DFT results

Formula, Symmetry, System, Functional, Result
monoclinic CaGa4, C2/m, "(110) facet, a half-occupied layer of Ca termination above Ga", DFT (r2SCAN), tensile surface stress averaged over directions 0.5 N/m
orthorhombic hafnium oxide, Pca2_1, H–Zr complex (H_i–Zr_Hf), hybrid DFT (HSE06), binding energy (positive if they attract) (Zr_Hf(0) + H_i(+1) → Zr_Hf–H_i(+1)) 0.01 eV; binding energy (positive if they attract) (Zr_Hf(0) + H_i(-1) → Zr_Hf–H_i(-1)) 0.06 eV
hexagonal B2Co3Y, P6/mmm, "(0001) facet, YB2 termination above 3 Co and, on the other side, 3 Co termination above YB2", DFT (r2SCAN), mean surface energy 2.58 J/m²; mean tensile surface stress averaged over directions 1.6 N/m
orthorhombic germanium disulfide, Fdd2, "S vacancy, Wyckoff position 16b at (0.06, 0.37, 0.82)", r²SCAN+rVV10 with HSE06 band edges, zero phonon line (hole capture at charge -1) 2.43 eV; relaxation energy (hole capture at charge -1) 0.61 eV; mean phonon energy (hole capture at charge -1) 29 meV; classical barrier to nonradiative capture (hole capture at charge -1) 1.36 eV; emission peak if radiative (hole capture at charge -1) 1.82 eV; emission width at 300 K (hole capture at charge -1) 0.44 eV
Bi2InS4Cl, C2/m, "(001) surface, ending in half a plane of Cl over S, from the bulk band edges", r²SCAN+rVV10, ionization energy 7.13 eV
rock-salt lithium bromide, -, Schottky pair, RPA+ on HSE06's orbitals, formation energy (far apart and fully charged) 1.32 eV
HfSiO4, I41/amd, Y on Hf's site next to a vacancy of O, DFT (r2SCAN), binding energy (positive if they attract) (Y_Hf(-1) + v_O(+2) → Y_Hf–v_O(+1)) 0.99 eV; binding energy (positive if they attract) (Y_Hf(-1) + v_O(0) → Y_Hf–v_O(-1)) 0.36 eV; binding energy (positive if they attract) (Y_Hf(-1) + v_O(-1) → Y_Hf–v_O(-2)) -0.13 eV; binding energy (positive if they attract) (Y_Hf(-1) + v_O(-2) → Y_Hf–v_O(-3)) -0.96 eV
perovskite O3ScV, -, "(001) facet, O termination above 2 O and Sc", r²SCAN+U, surface energy 1.81 J/m2
cristobalite-type boron arsenate, -, "(112) facet, O termination above BAs, from the bulk band edges", hybrid DFT (HSE06), ionization energy 11.80 eV
monoclinic AsAuO4, C2/c, "(11-1) facet, O (out of AsO2) termination above AsO (out of AsO2) and O", DFT (r2SCAN), tensile surface stress averaged over directions -0.3 N/m
Ca(NH3)2(BH4)2, Pbcn, "(001) surface, ending in H over H and N, from the bulk band edges", r²SCAN+rVV10, ionization energy 6.32 eV
orthorhombic Mg2O3Sr, Immm, "(010) facet, Mg2O3Sr termination above Mg2O3Sr, from the bulk band edges", hybrid DFT (HSE06), ionization energy 5.64 eV